Calculated properties

When Sr₃CaY₂O₆ [Cm, No. 8] is calculated with r2SCAN, the calculated band gap E_g is 0.0 eV. We ran r²SCAN+SOC on lead on the germanium site (Pb_Ge) in Sr₂Pt₃Al₄Ge [P-4m2, No. 115] (site fraction 1/4) (remark: doubtful: it includes the strain energy of another functional's geometry) and found that its substitution energy is 0.8 eV. We ran optB86b-vdW on the (110) surface of RuPtNi2Al2 [P4mm] (9.9 Å film) and found that its electron work function is 5.1 eV. We ran HSE06 on neutral antisite cadmium on the mercury sublattice (Cd_Hg) (next to 3 S and 1 Te) in Cd₂Hg₂S₃Te [Pm, No. 6] (supercell of 32 atoms) and found that its calculated max. energy gap near E_F is 0.550 eV and its calculated electronic gap between occupied and empty levels is 0.550 eV. When Cr₃GaC [Cmcm, No. 63] is calculated with BEEF-vdW (remark: doubtful: it includes the strain energy of another functional's geometry), the formation energy from the elements is 0.0 eV atom⁻¹. When Cs₂RbMnO₄(1 0 0) [Imm2, No. 44] (thickness t = 15.7 Å) is calculated with GAM (remark: doubtful: it includes the strain energy of another functional's geometry), the surface energy σ is 0.3 J/m². When Co₂PtAl₄ [C2/m, No. 12] is calculated with PBEsol, the atomic volume is 13 Å3/atom. We ran r2SCAN on V₂Ti₂O₇(0 1 0) [P-1, No. 2] (thickness t = 15.0 Å) and found that its max. atomic spin moment m_s is 1.610 μ_B.